Computed values

Q: What does PBEsol ΔSCF on r²SCAN+rVV10 geometries give for a surface Ti atom (bonded to H and 7 Si, and to C of the adsorbate; level with the adsorbate-free surface's top heavy atom) beside intact adsorbed SiMe3(NHSiMe3) on clean (001)-oriented C54 TiSi₂ surface (coverage 0.64 per nm²) (remark: its lab check passed, but had no case like this; the thin slab distorts; the surface is metastable, as it has a lower form; a bond of the surface opens)?
A: The ΔBE(Ti 2p3/2) vs. the substrate peak is 0.52 eV.

Q: What does RPBE ΔSCF on r²SCAN+rVV10 geometries give for a surface Ti atom (bonded to 2 O and 3 N, and to O of the adsorbate; 1.2 Å below the adsorbate-free surface's top heavy atom; one of 2 alike) beside reacted O3 (split into O (on Ti) and O2 (on Ti)) on TiN(111) with a mixed O/OH termination (O:OH = 2:1) filling all sites of the next N layer (coverage 1.08 per nm²) (remark: its lab check passed, but had no case like this; an idealized termination; other products may be lower)?
A: The ΔBE(Ti 2p3/2) vs. the substrate peak is 0.32 eV.

Task: estimate the HSE06 ΔSCF on r²SCAN+rVV10 geometries result for a Ti atom (in C6H15O3Ti; bonded to 3 O, and to 2 O of the surface) of the adsorbed product of the step O-Ti(OiPr)3* + H2O → O-Ti(OH)(OiPr)2* + iPrOH (earlier: Ti(OiPr)4 binds at O-H and loses OiPr as iPrOH) on hydroxylated (001) surface of anatase TiO₂ with 4.7 terminal OH groups per nm² (coverage 0.78 per nm²) (remark: not checked against measurements; the real surface's full reconstruction is left out; the product may have lower forms; less sure for a transition metal in a compound).
Answer: core-level Ti 2p3/2 binding-energy shift (relative to Ti bonded to 4 O in gaseous Ti(OiPr)4) 0.76 eV